Calculated properties

revPBE run on Ga2Al3P4As(010) slab (space group Cm), 5.8 Å film (remark: doubtful: it includes the strain energy of another functional's geometry) finished: surface energy = 0.8 J/m2